| formula | symmetry | method | result |
|---|---|---|---|
| GdI | R-3m, rhombohedral | HSE06 | computed band gap 0.00 eV |
| Y5Au4Ga | P4/mmm, tetragonal | r²SCAN | shear modulus 35.2 GPa; Young's modulus 93.3 GPa; Poisson ratio 0.32; density 9.40 g/cm³; hydrostatic bulk modulus 88.5 GPa; universal anisotropy index 0.06 |